{"compound": "K4Ti2Ta2O11", "space_group": "Cm", "method": "r²SCAN+U", "enthalpy of formation [eV/atom]": -2.91}
{"compound": "Na5Cu4O9", "space_group": "C2/m", "method": "r2SCAN meta-GGA", "enthalpy of formation [eV/atom]": -1.12}
{"compound": "Tl2PtS2", "space_group": "Pbam", "method": "r²SCAN+rVV10", "enthalpy of formation [eV/atom]": -0.45}
{"compound": "HfMn2Rh3", "space_group": "P-3m1", "method": "r2SCAN meta-GGA", "enthalpy of formation [eV/atom]": -0.74}
{"compound": "HfGa4", "space_group": "P4/mmm", "method": "DFT (PBE)", "enthalpy of formation [eV/atom]": -0.28}
{"compound": "P4S16", "space_group": "P-1", "method": "r²SCAN+D4", "enthalpy of formation [eV/atom]": -0.12}
{"compound": "CuCdCl4·4H2O", "space_group": "P-1", "method": "r²SCAN+rVV10", "enthalpy of formation [eV/atom]": -1.10}
{"compound": "CaFe11O16", "space_group": "P-4m2", "method": "HSE06 hybrid DFT", "enthalpy of formation [eV/atom]": -1.81}